Computed values

Task: estimate the DFT-HSE06 result for As substituting for S (site 1 of 2) in Zn4S2SeTe [Pm] (under -2.4% of biaxial strain in the (001) plane ({10-10} on the underlying hexagonal axes), 1 in 8) (remark: doubtful: it includes the strain energy of another functional's geometry).
Answer: substitution energy E_sub 2.33 eV

Task: estimate the mBEEF result for a Ba dopant on a La site (BaLa) in cubic MgLaYAl intermetallic [F-43m] (1/8 substitution) (remark: doubtful: it includes the strain energy of another functional's geometry).
Answer: substitution energy E_sub 1.10 eV

Task: estimate the rMS-RPBEl result for a Pb dopant on an In site (PbIn) in tetragonal Au2Zn2In intermetallic [I4/mmm] (1/5 substitution) (remark: doubtful: it includes the strain energy of another functional's geometry).
Answer: substitution energy E_sub 0.06 eV

Task: estimate the DFT-PBEsol result for a Hf dopant on a Ti site (HfTi) in tetragonal zirconium titanium germanide (ZrTiGe) [I4/mmm] (1/10 substitution).
Answer: substitution energy E_sub 0.31 eV

Q: What does DFT-PBEsol give for Sb substituting for Te (site 2 of 2) in RbScTe2 [R3m] (1 in 14) (remark: doubtful)?
A: The substitution energy E_sub is 1.75 eV.

Q: What does DFT-PBEsol give for a Sr dopant on an Y site (SrY) in rhombohedral YPt3Ga3 intermetallic [R-3] (1/4 substitution)?
A: The substitution energy E_sub is 1.55 eV.

Q: What does r2SCAN+SOC give for Au substituting for Ag (site 4 of 5) in Ag5CuAl4 [Pm] (1 in 20) (remark: doubtful: it includes the strain energy of another functional's geometry)?
A: The substitution energy E_sub is -0.55 eV.

Task: estimate the DFT-HSE06 result for a Ti dopant on a Mo site (TiMo) in alpha-MoTe2 (1/8 substitution) (remark: doubtful: it includes the strain energy of another functional's geometry).
Answer: substitution energy E_sub -0.40 eV

Task: estimate the SOGGA result for a Ge dopant on a Te site (GeTe) in hexagonal CdTe (1/18 substitution) (remark: doubtful: it includes the strain energy of another functional's geometry).
Answer: substitution energy E_sub 2.81 eV

Q: What does DFT-PBEsol give for a Zn dopant on an Al site (ZnAl) in hexagonal LaYPd4Al2 intermetallic [P-6m2] (1/8 substitution)?
A: The substitution energy E_sub is 0.63 eV.

Task: estimate the DFT-PBEsol result for a Mg dopant on a Sb site (MgSb) in monoclinic AgBaSbSe3 [P2_1/m] (1/4 substitution).
Answer: substitution energy E_sub -1.63 eV

Task: estimate the DFT-HSE06 result for a S dopant on an O site (SO) (site 5 of 6) in monoclinic strontium niobium oxide (SrNb2O6) [P2_1/c] (1/24 substitution).
Answer: substitution energy E_sub 3.98 eV

Task: estimate the BLYP result for a Se dopant on a N site (SeN) in rhombohedral Al6C3N2 [R-3m] (1/8 substitution) (remark: doubtful: it includes the strain energy of another functional's geometry).
Answer: substitution energy E_sub 3.63 eV

Task: estimate the AM05 result for Ga substituting for Mg (site 1 of 2) in Mg3CdO4 [Pmn21] (1 in 12) (remark: doubtful: it includes the strain energy of another functional's geometry).
Answer: substitution energy E_sub 1.97 eV

Task: estimate the r2SCAN+D3(BJ) result for a P dopant on a S site (PS) in cubic yttrium palladium sulfide (YPd3S4) [Pm-3n] (1/16 substitution).
Answer: substitution energy E_sub 0.89 eV

Task: estimate the r2SCAN+SOC result for a Sc dopant on a Nb site (ScNb) in rhombohedral NbMo7 intermetallic [R-3m] (1/4 substitution) (remark: doubtful: it includes the strain energy of another functional's geometry).
Answer: substitution energy E_sub 0.43 eV

Task: estimate the SOGGA11 result for a Ga dopant on an Al site (GaAl) (site 8 of 15) in orthorhombic Co4Al13 intermetallic [Pnnm] (1/78 substitution) (remark: doubtful: it includes the strain energy of another functional's geometry).
Answer: substitution energy E_sub 0.38 eV

Task: estimate the r2SCAN+SOC result for a N dopant on a C site (NC) (site 2 of 3) in monoclinic zirconium tantalum carbide (Zr4Ta2C5) [C2/m] (1/15 substitution) (remark: doubtful: it includes the strain energy of another functional's geometry).
Answer: substitution energy E_sub -1.48 eV

Task: estimate the DFT-HSE06 result for a Ca dopant on an Ag site (CaAg) (site 4 of 4) in monoclinic Ag4CdGe2S7 [Cc] (1/8 substitution) (remark: doubtful: it includes the strain energy of another functional's geometry).
Answer: substitution energy E_sub -2.31 eV

Q: What does r2SCAN+D3(BJ) give for a Ta dopant on a Mo site (TaMo) in rhombohedral niobium molybdenum oxide (Nb2Mo2O11) [R-3m] (1/4 substitution)?
A: The substitution energy E_sub is 0.07 eV.

Q: What does DFT-PBEsol give for Pb substituting for Ag in Ag2ZnSnS4 [I-42m] (1 in 8)?
A: The substitution energy E_sub is 0.58 eV.

Task: estimate the DFT-PBEsol result for a Pt dopant on a Nb site (PtNb) in hexagonal niobium sulfide (Nb3S4) [P6_3/m] (1/12 substitution).
Answer: substitution energy E_sub 3.02 eV

Q: What does DFT (LDA) give for a Se dopant on a S site (SeS) in monoclinic rubidium gold zinc sulfide (RbAuZnS2) [C2/m] (1/12 substitution) (remark: doubtful: it includes the strain energy of another functional's geometry)?
A: The substitution energy E_sub is 0.66 eV.

Task: estimate the DFT-HSE06 result for a K dopant on a Ba site (KBa) in rhombohedral sodium barium ruthenium oxide (NaBa3RuO6) [R-3c] (1/12 substitution) (remark: not the ground state; doubtful: it includes the strain energy of another functional's geometry).
Answer: substitution energy E_sub 4.32 eV